Simulation summary

According to LDA, the (010) facet of CrSi₂ (chromium disilicide) (Fddd, no. 70) (9.5 Å slab) has a WF of 4.99 eV. As measured, CrSi2 (P6222) has a work function of 3.78 eV. At the r²SCAN level, a neutral La vacancy (site 1 of 2) in La8Si5As (I-4) (28-atom cell, from the pure elements) shows an E_f of 2.94 eV.